MACE-MPA-0 (machine-learned potential) predicts that IrNb2HfO8 in Cmmm, #65 has a frequency of the lowest Γ-point optical mode (negative values denote imaginary frequencies) of 75.83 cm-1. PET-MAD-S 1.6 (machine-learned potential) gives Al3Cu7Ag2 in Imm2, #44 a frequency of the lowest Γ-point optical mode (negative values denote imaginary frequencies) of 81.05 cm-1. PET-MAD-S 1.6 (machine-learned potential) gives Pd2SrSb in Pnma, #62 a frequency of the lowest Γ-point optical mode (negative values denote imaginary frequencies) of -28.83 cm-1. MACE-MPA-0 (machine-learned potential) gives CsBeBr3 in Cmc21 a frequency of the lowest Γ-point optical mode (negative values denote imaginary frequencies) of 28.76 cm-1.